DFT results

Compound & Case & Functional & Remark & Result \\
\hline
5-layer stack of WSe2 in AbA CaC AbA BcB CaC stacking & stacking sequence read from the bottom up, capital letters denote anions & r2SCAN+rVV10 & - & Δz between the facing atomic planes of layers 1 and 2 (bottom layer = 1) 3.276 Å; Δz between the facing atomic planes of layers 2 and 3 (bottom layer = 1) 3.269 Å; Δz between the facing atomic planes of layers 3 and 4 (bottom layer = 1) 3.268 Å; Δz between the facing atomic planes of layers 4 and 5 (bottom layer = 1) 3.275 Å \\
a 5-layer stack of BN in Ab Ba Cb Bc Cb stacking & sites lettered from the bottom, anions in capitals & LDA & not checked against measurements & Δz between the facing atomic planes of layers 1 and 2 (bottom layer = 1) 3.254 Å; Δz between the facing atomic planes of layers 2 and 3 (bottom layer = 1) 3.229 Å; Δz between the facing atomic planes of layers 3 and 4 (bottom layer = 1) 3.247 Å; Δz between the facing atomic planes of layers 4 and 5 (bottom layer = 1) 3.247 Å \\
5-layer stack of WS2 in AbA CaC BcB CbC BaB stacking & stacking sequence read from the bottom up, capital letters denote anions & optB86b-vdW & not checked against measurements & Δz between the facing atomic planes of layers 1 and 2 (bottom layer = 1) 3.067 Å; Δz between the facing atomic planes of layers 2 and 3 (bottom layer = 1) 3.065 Å; Δz between the facing atomic planes of layers 3 and 4 (bottom layer = 1) 3.074 Å; Δz between the facing atomic planes of layers 4 and 5 (bottom layer = 1) 3.067 Å \\
AbA-BcB-CaC-AbA stacked 4-layer MoS$_2$ & stacking sequence read from the bottom up, capital letters denote anions & r2SCAN+rVV10 & - & Δz between the facing atomic planes of layers 1 and 2 (bottom layer = 1) 3.102 Å; Δz between the facing atomic planes of layers 2 and 3 (bottom layer = 1) 3.094 Å; Δz between the facing atomic planes of layers 3 and 4 (bottom layer = 1) 3.102 Å \\
stack of MoS2, WS2 and WS2 (bottom to top) in AbA BcB CbC stacking & sites labeled bottom to top, uppercase for anions and lowercase for cations, strained to the same lattice parameter & r2SCAN+rVV10 & not checked against measurements & Δz between the facing atomic planes of layers 1 and 2 (bottom layer = 1) 3.116 Å; Δz between the facing atomic planes of layers 2 and 3 (bottom layer = 1) 3.134 Å \\
a 4-layer stack of H-MoTe2 in AbA BcB CaC AcA stacking & sites lettered from the bottom, anions in capitals & LDA & not checked against measurements & Δz between the facing atomic planes of layers 1 and 2 (bottom layer = 1) 3.332 Å; Δz between the facing atomic planes of layers 2 and 3 (bottom layer = 1) 3.340 Å; Δz between the facing atomic planes of layers 3 and 4 (bottom layer = 1) 3.282 Å \\